With B2GP-PLYP-D3(BJ)//ωB97X-D3(BJ), we obtain for gas-phase NH2⁺ formation via e⁻ + NiBr(NH2) → NiBr + NH2⁺ + 2e⁻ (remark: not checked against measurements) a thermochemical threshold at 0 K of 13.58 eV.
With PBE0-D3(BJ)//ωB97X-D3(BJ), we obtain for the gas-phase dissociative ionization e⁻ + AlCl2Br → AlClBr + Cl⁺ + 2 e⁻ (remark: not checked against measurements) a thermochemical threshold at 0 K of 17.75 eV.
Calculations on the BrF3⁻ + F dissociation channel of electron attachment to an isolated BrF4 molecule with CCSD(T)//ωB97X-D3(BJ) (remark: not checked against measurements) yield a thermochemical threshold at 0 K of -2.15 eV.
With ωB97M-V//ωB97X-D3(BJ), we obtain for the gas-phase dissociative ionization e⁻ + MgCp2 → MgCp + Cp⁺ + 2 e⁻ (remark: not checked against measurements) a thermochemical threshold at 0 K of 11.85 eV.
With B2GP-PLYP-D3(BJ)//ωB97X-D3(BJ), we obtain for the gas-phase dissociative electron attachment e⁻ + MoH2F → MoHF⁻ + H (remark: not checked against measurements) a thermochemical threshold at 0 K of 1.28 eV.
Calculations on the gas-phase ion-pair formation e⁻ + PH2Ph → PH2⁻ + Ph⁺ + e⁻ with CCSD(T)//ωB97X-D3(BJ) (remark: not checked against measurements) yield a thermochemical threshold at 0 K of 10.52 eV.
With ωB97M-V//ωB97X-D3(BJ), we obtain for the gas-phase electron-impact dissociative ionization TiCl3(OAc) + e⁻ → OAc⁺ (rearranged) + TiCl3 + 2e⁻ (remark: not checked against measurements) a thermochemical threshold at 0 K of 11.51 eV.
Calculations on the gas-phase dissociative ionization e⁻ + W(CO)2(N2) → W(CO)(N2)⁺ + CO + 2 e⁻ with CCSD(T)//ωB97X-D3(BJ) (remark: not checked against measurements; a large triples correction) yield a thermochemical threshold at 0 K of 9.16 eV.
Calculations on the gas-phase dissociative electron attachment e⁻ + Ga(acac)3 → Ga(acac)2⁻ (rearranged) + acac (acac: acetylacetonato) with B2GP-PLYP-D3(BJ)//ωB97X-D3(BJ) (remark: not checked against measurements) yield a thermochemical threshold at 0 K of 2.66 eV.
With r2SCAN-D4//ωB97X-D3(BJ), we obtain for the gas-phase ion-pair formation e⁻ + Si(nBu)Cl2 → Si(nBu)Cl⁺ + Cl⁻ + e⁻ (remark: not checked against measurements) a thermochemical threshold at 0 K of 7.67 eV.
With PBE0-D3(BJ)//ωB97X-D3(BJ), we obtain for the gas-phase ion-pair formation e⁻ + BMe(NEt2) → BMe⁺ + NEt2⁻ + e⁻ (remark: not checked against measurements) a thermochemical threshold at 0 K of 12.24 eV.
With B2GP-PLYP-D3(BJ)//ωB97X-D3(BJ), we obtain for the gas-phase DEA reaction TeF4 + e⁻ → TeF3 + F⁻ (remark: not checked against measurements) a thermochemical threshold at 0 K of 0.95 eV.
With ωB97M-V//ωB97X-D3(BJ), we obtain for the gas-phase dissociative ionization e⁻ + BF3(thf) → BF3 + THF⁺ + 2 e⁻ (thf: tetrahydrofuran) (remark: not checked against measurements) a thermochemical threshold at 0 K of 9.96 eV.
With PBE0-D3(BJ)//ωB97X-D3(BJ), we obtain for the gas-phase dissociative ionization e⁻ + MoBr(CO)4 → MoBr(CO)3 + CO⁺ + 2 e⁻ (remark: not checked against measurements) a thermochemical threshold at 0 K of 15.15 eV.
With PBE0-D3(BJ)//ωB97X-D3(BJ), we obtain for the gas-phase dissociative ionization e⁻ + PdCp(NH2) → PdCp + NH2⁺ + 2 e⁻ (remark: not checked against measurements; a structure keeps a stray imaginary mode) a thermochemical threshold at 0 K of 13.33 eV.
With CCSD(T)//ωB97X-D3(BJ), we obtain for the gas-phase dissociative electron attachment e⁻ + SbO2Br → SbOBr + O⁻ (remark: not checked against measurements) a thermochemical threshold at 0 K of 0.95 eV.
Calculations on the gas-phase dissociative electron attachment e⁻ + Sb(iPr)Cl2 → SbCl2⁻ + iPr with PBE0-D3(BJ)//ωB97X-D3(BJ) (remark: not checked against measurements; a ground state's spin is unsure) yield a thermochemical threshold at 0 K of 0.41 eV.
With ωB97M-V//ωB97X-D3(BJ), we obtain for the gas-phase ion-pair formation e⁻ + InMe(NH2)2 → In(NH2)2⁺ + CH3⁻ + e⁻ (remark: not checked against measurements) a thermochemical threshold at 0 K of 9.36 eV.
Calculations on the gas-phase ion-pair dissociation e⁻ + RuCl3 → RuCl2⁺ + Cl⁻ + e⁻ with PBE0-D3(BJ)//ωB97X-D3(BJ) (remark: not checked against measurements) yield a thermochemical threshold at 0 K of 8.57 eV.
With ωB97M-V//ωB97X-D3(BJ), we obtain for the gas-phase ion-pair formation e⁻ + Si(OMe)2(OiPr) → Si(OMe)(OiPr)⁺ + OCH3⁻ + e⁻ (remark: not checked against measurements) a thermochemical threshold at 0 K of 9.54 eV.
With r2SCAN-D4//ωB97X-D3(BJ), we obtain for electron-impact cracking of InCl2(AsH3) gas to InCl(AsH3)⁺ + Cl + 2e⁻ (remark: not checked against measurements) a thermochemical threshold at 0 K of 10.47 eV.
Calculations on the gas-phase dissociative electron attachment e⁻ + W(CO)5(NCMe) → W(CO)4(NCMe)⁻ + CO (NCMe: acetonitrile) with r2SCAN-D4//ωB97X-D3(BJ) (remark: not checked against measurements) yield a thermochemical threshold at 0 K of 0.46 eV.
With ωB97M-V//ωB97X-D3(BJ), we obtain for the gas-phase electron-impact dissociative ionization CF + e⁻ → F⁺ + C + 2e⁻ (remark: not checked against measurements) a thermochemical threshold at 0 K of 23.17 eV.
Calculations on the gas-phase ion-pair dissociation e⁻ + Sn(O)H → SnH⁺ + O⁻ + e⁻ with ωB97M-V//ωB97X-D3(BJ) (remark: not checked against measurements) yield a thermochemical threshold at 0 K of 9.33 eV.
Calculations on the gas-phase dipolar dissociation e⁻ + Au(N2) → N2⁺ + Au⁻ + e⁻ with PBE0-D3(BJ)//ωB97X-D3(BJ) (remark: not checked against measurements) yield a thermochemical threshold at 0 K of 13.71 eV.
With ωB97M-V//ωB97X-D3(BJ), we obtain for the gas-phase dissociative ionization e⁻ + IrMe(CO)3 → Ir(CO)3 + CH3⁺ + 2 e⁻ (remark: not checked against measurements) a thermochemical threshold at 0 K of 12.60 eV.
Calculations on the gas-phase dissociative electron attachment e⁻ + SnEt2Cl2 → SnEtCl2 + C2H5⁻ with ωB97M-V//ωB97X-D3(BJ) (remark: not checked against measurements) yield a thermochemical threshold at 0 K of 2.95 eV.
Calculations on the CaI⁻ + I dissociation channel of electron attachment to an isolated CaI2 molecule with B2GP-PLYP-D3(BJ)//ωB97X-D3(BJ) (remark: not checked against measurements) yield a thermochemical threshold at 0 K of 2.26 eV.
With PBE0-D3(BJ)//ωB97X-D3(BJ), we obtain for the gas-phase ion-pair formation e⁻ + SbHBr → SbBr⁺ + H⁻ + e⁻ (remark: not checked against measurements) a thermochemical threshold at 0 K of 10.11 eV.
With r2SCAN-D4//ωB97X-D3(BJ), we obtain for the gas-phase ion-pair formation e⁻ + BH2(CF3) → BH2⁺ + CF3⁻ + e⁻ (remark: not checked against measurements) a thermochemical threshold at 0 K of 11.12 eV.
Calculations on the process CdH2(g) + e⁻ → CdH(g) + H⁺(g) + 2e⁻ with B2GP-PLYP-D3(BJ)//ωB97X-D3(BJ) (remark: not checked against measurements) yield a thermochemical threshold at 0 K of 16.51 eV.
Calculations on the gas-phase dissociative ionization e⁻ + ZrH2 → ZrH⁺ + H + 2 e⁻ with r2SCAN-D4//ωB97X-D3(BJ) (remark: not checked against measurements) yield a thermochemical threshold at 0 K of 9.67 eV.